Calculated properties

compound & symmetry & method & remark & CBM effective mass [mₑ] \\
\hline
H2CrO2 & Cmc21 & r²SCAN+rVV10 & not the ground state & 0.59 \\